Computed values

## gaseous Ir(C5Me5)(CO)2, name: dicarbonyl(pentamethylcyclopentadienyl)iridium
binary-encounter-Bethe (BEB) theory on G0W0 levels//ωB97X-D3(BJ) results
remark: not checked against measurements
electron-impact TICS at 50 eV: 37.2 Å²
electron-impact TICS at 70 eV: 39.4 Å²
electron-impact TICS at 100 eV: 38.4 Å²
electron-impact TICS at 200 eV: 30.7 Å²
electron-impact TICS at 500 eV: 18.2 Å²
electron-impact TICS at 1000 eV: 11.0 Å²

## gaseous LaCp2H, name: bis(cyclopentadienyl)hydridolanthanum
binary-encounter-Bethe (BEB) theory on G0W0 levels//ωB97X-D3(BJ) results
remark: not checked against measurements
electron-impact TICS at 50 eV: 30.3 Å²
electron-impact TICS at 70 eV: 31.3 Å²
electron-impact TICS at 100 eV: 29.9 Å²
electron-impact TICS at 200 eV: 23.1 Å²
electron-impact TICS at 500 eV: 13.3 Å²
electron-impact TICS at 1000 eV: 8.01 Å²

## gaseous HfCp2H, name: bis(cyclopentadienyl)hydridohafnium
binary-encounter-Bethe (BEB) theory on G0W0 levels//ωB97X-D3(BJ) results
remark: not checked against measurements
electron-impact TICS at 50 eV: 29.5 Å²
electron-impact TICS at 70 eV: 30.4 Å²
electron-impact TICS at 100 eV: 29.1 Å²
electron-impact TICS at 200 eV: 22.6 Å²
electron-impact TICS at 500 eV: 13.0 Å²
electron-impact TICS at 1000 eV: 7.86 Å²

## gaseous SiH2(NEtMe), name: (ethylmethylamido)dihydridosilicon
binary-encounter-Bethe (BEB) theory on G0W0 levels//ωB97X-D3(BJ) results
remark: not checked against measurements
electron-impact TICS at 50 eV: 15.1 Å²
electron-impact TICS at 70 eV: 15.7 Å²
electron-impact TICS at 100 eV: 15.0 Å²
electron-impact TICS at 200 eV: 11.6 Å²
electron-impact TICS at 500 eV: 6.70 Å²
electron-impact TICS at 1000 eV: 4.02 Å²

## gaseous Mg(OH), name: hydroxomagnesium
binary-encounter-Bethe (BEB) theory on G0W0 levels//ωB97X-D3(BJ) results
remark: not checked against measurements
electron-impact TICS at 50 eV: 5.50 Å²
electron-impact TICS at 70 eV: 5.50 Å²
electron-impact TICS at 100 eV: 5.16 Å²
electron-impact TICS at 200 eV: 3.96 Å²
electron-impact TICS at 500 eV: 2.29 Å²
electron-impact TICS at 1000 eV: 1.38 Å²

## gaseous Ru(PhEt)(dmbd), name: (2,3-dimethylbutadiene)(ethylbenzene)ruthenium
binary-encounter-Bethe (BEB) theory on G0W0 levels//ωB97X-D3(BJ) results
remark: not checked against measurements
electron-impact TICS at 50 eV: 44.1 Å²
electron-impact TICS at 70 eV: 45.9 Å²
electron-impact TICS at 100 eV: 44.1 Å²
electron-impact TICS at 200 eV: 34.6 Å²
electron-impact TICS at 500 eV: 20.1 Å²
electron-impact TICS at 1000 eV: 12.1 Å²

## gaseous AlMe(OMe), name: methoxo(methyl)aluminium
binary-encounter-Bethe (BEB) theory on G0W0 levels//ωB97X-D3(BJ) results
remark: not checked against measurements
electron-impact TICS at 50 eV: 11.0 Å²
electron-impact TICS at 70 eV: 11.5 Å²
electron-impact TICS at 100 eV: 11.1 Å²
electron-impact TICS at 200 eV: 8.64 Å²
electron-impact TICS at 500 eV: 5.02 Å²
electron-impact TICS at 1000 eV: 3.03 Å²

## gaseous ZrCl(NH2)2, name: diamidochlorozirconium
binary-encounter-Bethe (BEB) theory on G0W0 levels//ωB97X-D3(BJ) results
remark: not checked against measurements
electron-impact TICS at 50 eV: 14.2 Å²
electron-impact TICS at 70 eV: 14.7 Å²
electron-impact TICS at 100 eV: 14.2 Å²
electron-impact TICS at 200 eV: 11.1 Å²
electron-impact TICS at 500 eV: 6.42 Å²
electron-impact TICS at 1000 eV: 3.87 Å²

## gaseous ScMe, name: methylscandium
binary-encounter-Bethe (BEB) theory on G0W0 levels//ωB97X-D3(BJ) results
remark: not checked against measurements; spin-contaminated
electron-impact TICS at 50 eV: 9.08 Å²
electron-impact TICS at 70 eV: 9.03 Å²
electron-impact TICS at 100 eV: 8.43 Å²
electron-impact TICS at 200 eV: 6.37 Å²
electron-impact TICS at 500 eV: 3.62 Å²
electron-impact TICS at 1000 eV: 2.17 Å²

## gaseous Fe(CO)4(SMe2), name: tetracarbonyl(dimethyl sulfide)iron
binary-encounter-Bethe (BEB) theory on G0W0 levels//ωB97X-D3(BJ) results
remark: not checked against measurements
electron-impact TICS at 50 eV: 23.1 Å²
electron-impact TICS at 70 eV: 25.4 Å²
electron-impact TICS at 100 eV: 25.8 Å²
electron-impact TICS at 200 eV: 21.8 Å²
electron-impact TICS at 500 eV: 13.6 Å²
electron-impact TICS at 1000 eV: 8.45 Å²

## gaseous Si(iPr)3, name: triisopropylsilicon
binary-encounter-Bethe (BEB) theory on G0W0 levels//ωB97X-D3(BJ) results
remark: not checked against measurements
electron-impact TICS at 50 eV: 30.1 Å²
electron-impact TICS at 70 eV: 31.3 Å²
electron-impact TICS at 100 eV: 30.0 Å²
electron-impact TICS at 200 eV: 23.2 Å²
electron-impact TICS at 500 eV: 13.3 Å²
electron-impact TICS at 1000 eV: 8.00 Å²

## gaseous InH(NMe3), name: hydrido(trimethylamine)indium
binary-encounter-Bethe (BEB) theory on G0W0 levels//ωB97X-D3(BJ) results
remark: not checked against measurements
electron-impact TICS at 50 eV: 16.5 Å²
electron-impact TICS at 70 eV: 17.2 Å²
electron-impact TICS at 100 eV: 16.6 Å²
electron-impact TICS at 200 eV: 13.1 Å²
electron-impact TICS at 500 eV: 7.80 Å²
electron-impact TICS at 1000 eV: 4.77 Å²

## gaseous BaCl, name: barium monochloride
binary-encounter-Bethe (BEB) theory on G0W0 levels//ωB97X-D3(BJ) results
remark: not checked against measurements; too low, as an outer core shell is left out
electron-impact TICS at 50 eV: 10.2 Å²
electron-impact TICS at 70 eV: 9.47 Å²
electron-impact TICS at 100 eV: 8.30 Å²
electron-impact TICS at 200 eV: 5.75 Å²
electron-impact TICS at 500 eV: 3.05 Å²
electron-impact TICS at 1000 eV: 1.78 Å²

## gaseous Cu(nacnac)(SMe2), name: (dimethyl sulfide)(N,N'-dimethyl-2,4-pentanediiminato)copper
binary-encounter-Bethe (BEB) theory on Hartree-Fock orbitals with an ωB97M-V threshold results
remark: not checked against measurements
electron-impact TICS at 50 eV: 29.8 Å²
electron-impact TICS at 70 eV: 32.3 Å²
electron-impact TICS at 100 eV: 32.2 Å²
electron-impact TICS at 200 eV: 26.7 Å²
electron-impact TICS at 500 eV: 16.4 Å²
electron-impact TICS at 1000 eV: 10.2 Å²

## gaseous Sc(OMe)2, name: dimethoxoscandium
binary-encounter-Bethe (BEB) theory on G0W0 levels//ωB97X-D3(BJ) results
remark: not checked against measurements
electron-impact TICS at 50 eV: 13.7 Å²
electron-impact TICS at 70 eV: 14.5 Å²
electron-impact TICS at 100 eV: 14.2 Å²
electron-impact TICS at 200 eV: 11.5 Å²
electron-impact TICS at 500 eV: 6.86 Å²
electron-impact TICS at 1000 eV: 4.19 Å²

## gaseous MgCl, name: magnesium monochloride
binary-encounter-Bethe (BEB) theory on G0W0 levels//ωB97X-D3(BJ) results
remark: not checked against measurements
electron-impact TICS at 50 eV: 7.19 Å²
electron-impact TICS at 70 eV: 7.00 Å²
electron-impact TICS at 100 eV: 6.36 Å²
electron-impact TICS at 200 eV: 4.58 Å²
electron-impact TICS at 500 eV: 2.50 Å²
electron-impact TICS at 1000 eV: 1.47 Å²